| compound | symmetry | functional | avg. Bader vol. (Ca) [Å3] | avg. Bader vol. (Y) [Å3] | avg. Bader vol. (Pd) [Å3] |
|---|---|---|---|---|---|
| tetragonal CaY2Pd9 | P4/mmm, tetragonal | r²SCAN | 11.5 | 13.1 | 18.7 |